First-principles data

At the r2SCAN+rVV10 level, BaBi$_2$S$_4$ (R$\bar{3}$m) shows an a-axis length of 4.154 Å, a lattice parameter c of 39.04 Å, a theoretical density of 5.837 g cm⁻³ and an average nearest-neighbour interatomic distance of 2.878 Å.
In experiments on BeO (P63mc), the static permittivity is 6.5 (ceramic, at 1 MHz). According to GGA-PBEsol, beta-BeO has a static k value of 6.9.